First-principles data

Formula & System & Functional & Remark & Result \\
\hline
amorphous HfO2 on amorphous InGaZn4O7 & Hf atom (bonded to 5 O at 1.98 to 2.11 Å; 3.2 Å from the defect's centre; 1.0 Å into the amorphous HfO2 from the interface) at an O vacancy with added 2 H (charge +2; 1.4 Å into the amorphous InGaZn4O7 from the interface) in a stack & PBEsol ΔSCF on HSE06 geometries & atoms' shifts narrowly missed their lab check; one small model of the interface; includes a wider rearrangement of the stack; atoms move off their sites; the frozen core made Hf's shifts 21% too large in test molecules & change in the same atom's Hf 4f binding energy on introducing the defect 0.03 eV; Hf 4f core-level shift in the initial-state approximation, with respect to the same atom in the absence of the defect -0.01 eV; final-state contribution to the Hf 4f core-level shift relative to the same atom without the defect 0.04 eV \\
HfO2-on-SiO2 dielectric stack on the (110) surface of silicon & Hf atom (bonded to 7 O at 2.04 to 2.67 Å; 3.4 Å from the defect's centre; 2.3 Å into the amorphous HfO2 from the SiO2/HfO2 interface nearest the channel's upper face) at an O vacancy (charge +2; 3.5 Å into the amorphous HfO2 from the SiO2/HfO2 interface nearest the channel's upper face) in a stack & PBEsol ΔSCF on HSE06 geometries & atoms' shifts narrowly missed their lab check; one small model of the interface; includes a wider rearrangement of the stack; atoms move off their sites; the defect has rebonded away from its first site; without the defect, a final state kept from drawing electrons into an empty level; a final state kept from drawing electrons into an empty level; the frozen core made Hf's shifts 21% too large in test molecules & change in the same atom's Hf 4f binding energy on introducing the defect 0.63 eV; Hf 4f core-level shift in the initial-state approximation, with respect to the same atom in the absence of the defect 0.76 eV; final-state contribution to the Hf 4f core-level shift relative to the same atom without the defect -0.13 eV \\
monoclinic HfO2(010) between Pt(111) electrodes & Hf atom (bonded to 7 O at 2.08 to 2.22 Å; 1.9 Å from the defect's centre; 5.1 Å into the monoclinic HfO2(010) from the electrode's outer plane) at an O vacancy (4.1 Å into the monoclinic HfO2(010) from the electrode's outer plane) in a stack & LAK ΔSCF on r2SCAN geometries & atoms' shifts narrowly missed their lab check; one small model of the interface; atoms move off their sites; the defect has rebonded away from its first site; the frozen core made Hf's shifts 21% too large in test molecules & change in the same atom's Hf 4f binding energy on introducing the defect 0.37 eV \\
HfO2/SiO2 on strained Si0.75Ge0.25(001) with the in-plane lattice constant of Si & Hf atom (bonded to 8 O at 2.08 to 2.46 Å; 2.1 Å into the amorphous HfO2 from the SiO2/HfO2 interface nearest the channel's upper face) in a stack & PBEsol ΔSCF on HSE06 geometries & atoms' shifts narrowly missed their lab check; one small model of the interface; the alloy is an ordered stand-in; a final state kept from drawing electrons into an empty level; the frozen core made Hf's shifts 21% too large in test molecules & Hf 4f CLS vs. mean BE inside a-HfO2 0.33 eV; initial-state component of the hafnium 4f chemical shift from the mean peak position inside the amorphous HfO2 0.33 eV; core-hole screening contribution to the Hf 4f shift with respect to the average line in the interior of the amorphous HfO2 0.00 eV \\